DFT results

[r2SCAN] Co9Ge4B2 in I-42m, (110) surface: surface energy = 1.58 J/m²
[r2SCAN] Cs2BeO2 in P21/c, (001) surface: surface energy = 0.19 J/m²
[r2SCAN] cubic TaOs₃ (221) surface in #221: surface energy = 3.07 J/m²
[r²SCANh] YVO3 in Pnma: formation energy = -3.42 eV per atom
[r2SCAN] tetragonal LaMg₄Ni₂ in #139: volume = 19.3 Å³ per atom
[evGW0] wolframite-type scandium orthotantalate: calculated band gap = 6.66 eV
[r2SCAN] LaCu in Pnma: volume = 24.7 Å³ per atom
[r2SCAN] triclinic Mg₆Ni (010) surface in #2, without spin polarization: surface energy = 0.78 J/m²
[r2SCAN] hexagonal tripotassium antimonide (0001) surface in #194: ionization energy = 2.38 eV; vs experimental value: K3Sb (phase not stated): ionisation energy 2.6 eV (film, effective photoemission threshold of photocathode)
[r2SCAN] tetragonal Fe₈Si in #139: lead of the best altermagnetic order over the best other = -284.8 meV per magnetic atom
[r2SCAN] ZnTi6N4 in Cmcm: shear modulus = 128 GPa, Young's modulus = 320 GPa
[diffusion Monte Carlo on cohesion (with LDA's fixed nodes)] BaB2O4 in R3c: cohesive energy by diffusion Monte Carlo = 6.51 eV per atom